Calculated properties

clean β-Ga2O3(010) slab, Zr atom (in Cl3Zr; bonded to 3 Cl, and to 3 O of the surface) of reacted ZrCl4 (split into Cl3Zr (on Ga and O) and Cl (on Ga)), surface coverage 0.73 nm⁻² | r2SCAN ΔSCF on r2SCAN+rVV10 geometries (remark: its lab check passed, but had no case like this; the surface is metastable, as it has a lower form; its calibration, in a metal, may not carry over; other products may be lower; less sure for a transition metal in a compound) | E_B(Zr 3d5/2) (adsorbate-free surface E_vac = 0, calibrated to one experimental line) 187.50 eV
reaction Al(N(CH3)2)2(acac)* → Al(N(CH3)2)2* + acac* on Al/Cu-terminated θ-CuAl2(101), acac: acetylacetonate | RPBE//rev-vdW-DF2 (remark: this method puts whole depositions too far uphill) | ΔE_rxn (species adsorbed separately) 0.44 eV